Simulation summary

HISS gives oxygen vacancy near the a-La2O3/a-SiO2 interface (a-La2O3 side, 6.1 Å from interface 1, site with 4 La nearest neighbors) (remark: one site in one model; the glass itself may hold the carrier; includes a wider rearrangement of the stack; the same calculation in HSE06 missed its lab check) a 0/-1 trap level above the valence band edge of amorphous La2O3 of 4.46 eV.